Simulation summary

Q: What does r2SCAN meta-GGA give for AgZn$_3$ (P$\bar{4}$m2)?
A: The net moment is 0.0 μB per atom.

Task: estimate the r2SCAN meta-GGA result for GeScTe (P4/nmm).
Answer: volume 22 Å³ per atom

Q: What does anisotropic Eliashberg theory in r2SCAN give for Dy6ErS8 (Fm-3m)?
A: The superconducting temperature by anisotropic Eliashberg theory in r2SCAN is 0.4 K.

Q: What does r2SCAN meta-GGA give for BeGe$_2$N$_4$Zn (I$\bar{4}$)?
A: The static permittivity is 10.

Task: estimate the r2SCAN+rVV10 result for GaSeSi$_2$ (01$\bar{1}$6) (P3m1) (remark: may be polar).
Answer: surface energy 1.2 J/m²

Task: estimate the r2SCAN meta-GGA result for Hg$_3$S$_4$Zn (I$\bar{4}$2m) (temperature: 300).
Answer: lattice thermal conductivity along c at 300 K by the Boltzmann equation in r2SCAN 0.55 W/(m K)

Task: estimate the Boltzmann equation in PET-MAD, on a structure that the potential relaxed and DFT didn't result for BaMgNiO$_6$Pt (C2/m) (temperature: 300).
Answer: share of the lattice thermal conductivity that is tunnelling between modes at 300 K by the Boltzmann equation in a learned potential 3.49 %, share of the heat-carrying phonons' scattering that is by four-phonon collisions at 300 K by the Boltzmann equation in a learned potential 4.1 %, free path beyond which half of the heat is carried at 300 K by the Boltzmann equation in a learned potential 19.7 nm, lattice thermal conductivity along a at 300 K by the Boltzmann equation in a learned potential 11.15 W/(m K), lattice thermal conductivity along b at 300 K by the Boltzmann equation in a learned potential 10.54 W/(m K) and lattice thermal conductivity along c at 300 K by the Boltzmann equation in a learned potential 3.21 W/(m K)

Q: What does HSE06 hybrid DFT give for Ge$_9$Si (R3m)?
A: The calculated least direct gap is 0.89 eV.

Task: estimate the r2SCAN meta-GGA result for GeSi$_4$W$_7$ (P4/nmm).
Answer: spin polarisation of the current, negative for the minority spin 0.00 %, lowest plasma frequency of any direction 2.55 eV, highest plasma frequency of any direction 2.75 eV, resistivity times mean free path 25.7 10⁻¹⁶ Ω m², resistivity times mean free path, along the best axis 23.5 10⁻¹⁶ Ω m² and resistivity times mean free path, along the worst axis 31.7 10⁻¹⁶ Ω m²

Task: estimate the r2SCAN meta-GGA result for AuInNb$_9$ (I4mm).
Answer: shear modulus 25 GPa and Young's modulus 73 GPa

Task: estimate the HSEsol result for AgSi2As3 (Cmc21).
Answer: electronic permittivity 12.53, lowest optical vibration at Γ 40 cm⁻¹ and highest vibration at Γ, with the longitudinal shift 435 cm⁻¹

Task: estimate the r2SCAN meta-GGA result for LaSb$_2$Sc (R$\bar{3}$m).
Answer: bulk modulus 62 GPa

Task: estimate the r2SCAN meta-GGA result for LiScTe$_4$Tl$_2$Zn (R3m).
Answer: volume 30 Å³ per atom

Q: What does r2SCAN meta-GGA give for MnPd$_8$ (I4/mmm)?
A: The net moment is 0.7 μB per atom.

Task: estimate the r2SCANh result for C$_3$Ca$_7$F$_8$N$_6$ (C2/m).
Answer: calculated least direct gap 5.60 eV, density 2.72 g/cm³ and energy above competing phases 29 meV/atom

Q: What does r2SCAN meta-GGA give for Se$_2$Te (P2/c)?
A: The bulk modulus is 11 GPa.

Q: What does r2SCANh give for AgAu$_2$Na$_3$Se$_3$ (Pnma)?
A: The electronic permittivity is 5.09, the lowest optical vibration at Γ is 18 cm⁻¹ and the highest vibration at Γ, with the longitudinal shift is 249 cm⁻¹.

Task: estimate the HSE06 hybrid DFT result for O$_{11}$Ta$_4$Tl$_2$ (C2/c).
Answer: calculated band gap 3.2 eV

Task: estimate the G₀W₀@r2SCAN result for Hf$_3$O$_{16}$ThZr$_4$ (I$\bar{4}$m2) (start: r²SCAN, carriers: holes).
Answer: hole mass by G0W0, in the lightest direction 3.15 mₑ, hole mass by G0W0, in the heaviest direction 6.50 mₑ, assured density-of-states mass of the holes by G0W0 5.85 mₑ, complexity factor of the holes by G0W0 1.9 and assured complexity factor of the holes by G0W0 1.9

Task: estimate the r2SCAN meta-GGA result for CaWN2 (P21/m).
Answer: energy of formation -0.9 eV per atom

Task: estimate the Boltzmann equation in PET-MAD, on a structure that the potential relaxed and DFT didn't, with Rh's mass set to 27 result for MgRh2TiO6 (R3) (temperature: 300, mass of: Rh, mass: 27.0).
Answer: share of the lattice thermal conductivity that is tunnelling between modes at 300 K by the Boltzmann equation in a learned potential, with one element's mass changed 2.89 %, share of the heat-carrying phonons' scattering that is by four-phonon collisions at 300 K by the Boltzmann equation in a learned potential, with one element's mass changed 3.3 %, free path beyond which half of the heat is carried at 300 K by the Boltzmann equation in a learned potential, with one element's mass changed 60.1 nm, lattice thermal conductivity along a at 300 K by the Boltzmann equation in a learned potential, with one element's mass changed 13.46 W/(m K), lattice thermal conductivity along b at 300 K by the Boltzmann equation in a learned potential, with one element's mass changed 13.46 W/(m K) and lattice thermal conductivity along c at 300 K by the Boltzmann equation in a learned potential, with one element's mass changed 13.53 W/(m K)

Task: estimate the r2SCAN meta-GGA result for Hf$_3$S$_4$ (R3m) (remark: the magnetic order is undecided).
Answer: largest atomic moment 0.23 μB, magnetisation 0.00 T, size of the spin polarisation at Fermi level 0.00 % and lead of parallel spins over the best other order -3 meV per magnetic atom

Q: What does r2SCAN meta-GGA give for MoN$_6$Si$_2$Ti$_2$ (P6$_3$/mmc)?
A: The bulk modulus is 113 GPa.

Q: What does r2SCAN meta-GGA give for B$_{12}$LiMg$_5$ (P6/mmm)?
A: The net moment is 0.0 μB per atom.